First-principles data

Cs2NiCl5 (space group I4mm) / DFT (r2SCAN) / calculated bandgap energy 0.85 eV
cubic GaAs, chlorine at the arsenic position, 1 of 27 replaced / rVV10 (remark: doubtful) / substitutional energy 0.19 eV
Y3FeAg, film with its surfaces parallel to the (010) planes, film thickness ~8 Å, plane indexed on the ordered lattice, Cu replacing the outermost Ag atoms / hybrid DFT (HSE06) / calculated bandgap energy 0.00 eV
Lu4As2SbBi (space group P2/m) / DFT (PBEsol) / V/N 24.9 Å3/atom
PtPd5Ag4 (space group P4/mmm), Au substituting for Pd (site 1 of 3), 1 in 20 / GAM / electronic density of states near the Fermi level (within about 0.4 eV) 0.761 states/eV per atom
Ti2V2GeSi (space group P4mm), zirconium at the vanadium position, 1 of 8 replaced / DFT (r2SCAN) / substitutional energy 0.95 eV
Mg2PtSn (space group P63/mmc) / AM05 / heat of formation -0.52 eV per atom
Hg2Zn5S6Te (space group R3m), neutral mercury vacancy (site 1 of 2), 42-atom cell, chemical potentials of the pure elements / r2SCAN+D3(BJ) (remark: doubtful: it includes the strain energy of another functional's geometry) / energy of formation 2.03 eV
TiPtSO3 (space group Cm) / hybrid DFT (HSE06) / calculated bandgap energy 0.00 eV
La2GaAl5 (space group Amm2), (010) surface, 13.2 Å film / DFT (r2SCAN) / ⟨d_NN⟩ 2.836 Å / z_max − z_min of the slab's atomic positions 12.65 Å / shortest interatomic distance d_min 2.697 Å
Rh3CoGa4 (space group P4/mmm), (110) surface, 6.3 Å film / DFT (PBEsol) / electronic density of states near the Fermi level (within about 0.2 eV) 0.599 states/eV per atom / spin polarization ratio near the Fermi energy -10.70 % / largest local spin magnetic moment μ_spin 0.310 μB
Ti2Ta(10-11) slab (space group P6/mmm), film thickness 11.3 Å / DFT (r2SCAN) (remark: doubtful: a label or description may not fit the structure that was computed) / workfunction 4.46 eV